Calculated properties

[r²SCAN+rVV10] one H atom on defective freestanding ML 1H-MoS2 (single S vacancy in the top plane), at the transition state for permeation: strain energy of the sheet = 0.36 eV, net magnetic moment = 1 μ_B, magnitude of the largest atomic moment opposing the main one, in its PAW sphere = 0.15 μ_B, largest per-atom magnetic moment, absolute size within its PAW sphere = 0.56 μ_B
[r²SCAN+rVV10] one Cr atom on free-standing monolayer 1H-MoS2 with one S vacancy in the upper face, at 4% biaxial tension, at the transition state for passing through (remark: the top is a crossing of two electronic states): distortion energy of the sheet = 3.72 eV
[r²SCAN+rVV10] one Li atom on free-standing pristine monolayer 1H-MoS2, at 6% biaxial tension, at the transition state for passing through: distortion energy of the sheet = 2.06 eV